DFT results

Compound; Symmetry; Case; Functional; Remark; Result
RhGaO4; I41md, tetragonal; -; r2SCAN; -; density of states N(E) averaged over approximately EF ± 0.4 eV 0.501 states/eV per atom
Co2ZrSi2; I4/mmm, tetragonal; substitutional In on the Co site, 25% In; r2SCAN; -; density of states N(E) averaged over approximately EF ± 0.4 eV 0.492 states/eV per atom
Mn11Si5; Pm-3m; As substituting for Si (site 1 of 3), 1 in 10; r2SCAN+rVV10; doubtful; "density of states N(E) averaged over approximately EF ± 0.4 eV 0.570 states/eV per atom; spin polarization near EF 32.64 %; total spin moment ms of the cell 10.9 μ_B; max. atomic spin moment ms 2.810 μ_B"
hcp Ti; -; substitutional Ir impurity, 1 in 36; HSE06; -; density of states N(E) averaged over approximately EF ± 0.4 eV 0.746 states/eV per atom